DFT results

| Formula | Symmetry | Functional | Mean interatomic distance between aluminum and its 14 nearest neighbouring atoms [Å] |
|---|---|---|---|
| Ti3W6AlTa2 | Imm2 | r²SCAN | 2.948 |